Computed values

- gas-phase reaction Ge(NMe2)3(OH) → Ge(NMe2)2(OH) + NMe2: a collision-limit estimate on PBE0-D3(BJ) (remark: not checked against measurements) log10 k_∞ (s⁻¹), upper bound, 200 °C -11.3, log10 k_∞ (s⁻¹), upper bound, 300 °C -5.7, log10 k_∞ (s⁻¹), upper bound, 400 °C -1.9
- densified a-SiO2, one CH4 molecule, at the bottleneck of one simulation cell, within a ring of 10 Si and 10 O, centered 2.04 Å from the nearest atom of the unperturbed glass, shortest contact H···O 2.18 Å: PBE0-D3(BJ) on r2SCAN+rVV10 geometries (remark: not checked against measurements; the glass is a bond-switching model) E_TS − E_gas for permeation (TS: highest point of the easiest path through the glass, gas: free-gas reference state) 1.99 eV, E_TS − E_min for diffusion (TS: highest point of the easiest path through the glass, min: lowest-energy site) 2.19 eV